HSE06 predicts that a neutral ruthenium-on-tin antisite defect in TiRuIrSn intermetallic [I-4m2, tetragonal] (32-atom supercell, elemental reference states) (remark: doubtful: it includes the strain energy of another functional's geometry) has a formation energy of 1.44 eV.

LDA gives a neutral O interstitial in anatase-type SnO2 [I41/amd] (30-atom cell, Sn-rich) (remark: doubtful: it includes the strain energy of another functional's geometry) a formation energy of 4.46 eV.